Calculated properties

Hf(NEtMe)4 adsorbed on Si0.5Ge0.5(100)-(2×1), with one H on each dimer atom (coverage 0.41 per nm², intact) was studied in r²SCAN+rVV10 (remark: one random arrangement of the alloy), where its shortest nonbonded Hf···H distance between adsorbate Hf and surface H equals 3.38 angstrom.